DFT-r2SCAN run on UPS in P4/nmm, no. 129, (100) surface plane, 5.6 Å slab finished: total magnetic moment per atom = 0.8 μ_B/atom
MS1 run on PrZnSbO in P4/nmm, no. 129 finished: total magnetic moment per atom = 0.5 μ_B/atom
DFT-PBEsol run on C38-type manganese aluminum germanide, (100) surface plane, 3.8 Å slab finished: total magnetic moment per atom = 1.0 μ_B/atom
DFT-r2SCAN run on IrCo in P-3m1, no. 164, (10-11) surface plane, 4.4 Å slab finished: total magnetic moment per atom = 1.3 μ_B/atom
DFT-PBEsol run on MnFe2Co in Pmm2, (110) surface, 5.7 Å film finished: total magnetic moment per atom = 2.2 μ_B/atom
EV93 run on Fe2PtNi5 in Pbam, no. 55 finished: total magnetic moment per atom = 1.2 μ_B/atom
HSEsol run on MnCuGa in P-6m2, (11-20) surface, 4.1 Å film finished: total magnetic moment per atom = 1.4 μ_B/atom
DFT-HSE06 run on FeNiGe4 in Cmmm, no. 65 finished: total magnetic moment per atom = 0.2 μ_B/atom
DFT-r2SCAN run on Ca3EuP2Br2 in Pm finished: total magnetic moment per atom = 0.9 μ_B/atom
DFT-PBEsol run on Mn3CrCo4Ge4 in C2/m, no. 12 finished: total magnetic moment per atom = 0.9 μ_B/atom
DFT-r2SCAN run on ZnVO3 in P-1, no. 2, (001) surface plane, 10.0 Å slab finished: total magnetic moment per atom = 0.2 μ_B/atom
vdW-DF2 run on K2NaCuF6 in Fm-3m (remark: not the ground state) finished: total magnetic moment per atom = 0.2 μ_B/atom
EV93 run on BaAg2VS4 in I222, (010) surface, 10.5 Å film finished: total magnetic moment per atom = 0.1 μ_B/atom
DFT-r2SCAN run on FeSbTe in P21/c, no. 14, (001) surface plane, 5.9 Å slab finished: total magnetic moment per atom = 0.7 μ_B/atom
DFT (LDA) run on Rb4IrO4 in I4/m, no. 87, (100) surface plane, 4.1 Å slab (remark: not the ground state) finished: total magnetic moment per atom = 0.3 μ_B/atom
DFT-r2SCAN run on FrVTe2 in C2/c, (001) surface, 11.3 Å film finished: total magnetic moment per atom = 0.5 μ_B/atom
DFT-PBEsol run on Fe5B2 in Cmmm, (100) surface, 4.3 Å film finished: total magnetic moment per atom = 1.6 μ_B/atom
optPBE-vdW run on Mg2Sc2MnS6 in C2/m, no. 12, (110) surface plane, 15.7 Å slab finished: total magnetic moment per atom = 0.5 μ_B/atom
r2SCAN+D3(BJ)-ATM run on Ti2VGe2 in P4/mbm, no. 127, (100) surface plane, 6.5 Å slab finished: total magnetic moment per atom = 0.6 μ_B/atom
OFR2 run on TiMnFeCo in F-43m (remark: doubtful) finished: total magnetic moment per atom = 1.0 μ_B/atom
DFT-PBEsol run on MnCo5 in P4/mmm, no. 123 (remark: doubtful) finished: total magnetic moment per atom = 0.9 μ_B/atom
HSE03 run on FeCo4Ni7 in P-1, no. 2, (001) surface plane, 6.0 Å slab finished: total magnetic moment per atom = 1.4 μ_B/atom
vdW-DF2 run on SrIrNiZn, film with its surfaces parallel to the (11-20) planes, thickness ≈ 8 Å, Ru substituted for the outermost Ir finished: total magnetic moment per atom = 0.1 μ_B/atom
DFT-r2SCAN run on CrPd4 in I4/m, no. 87, (001) surface plane, 7.7 Å slab (remark: not the ground state) finished: total magnetic moment per atom = 0.7 μ_B/atom